Computed values

- H2O3Si2 [R-3]: r2SCAN+rVV10 average partial charge on hydrogen by Bader partitioning -0.69 e, average partial charge on silicon by Bader partitioning 3.23 e, average partial charge on oxygen by Bader partitioning -1.69 e
- intermetallic NbVCr [Imma]: r²SCAN average partial charge on niobium by Bader partitioning 0.61 e, average partial charge on vanadium by Bader partitioning 0.12 e, average partial charge on chromium by Bader partitioning -0.72 e